Calculated properties

| Crystal | Symmetry | Functional | Volume [Å³ per atom] |
|---|---|---|---|
| NbZr | P4/nmm | r2SCAN | 20.6 |
| C4ScZr3 | P2/c | r2SCAN | 13.0 |
| ordered PdTe0.5Se1.5 | C2/m | r²SCAN+rVV10 | 21.0 |
| BaIrO5Zn | C2/c | r2SCAN | 13.9 |
| CuLaP2 | P4/nmm | r2SCAN | 19.0 |
| As4HfNi4V2 | Pm | r2SCAN | 14.6 |
| Cd2OSe | Pnma | r2SCAN | 20.3 |
| Br4Fr2NpO2 | P2_1/c | r²SCAN+U | 35.8 |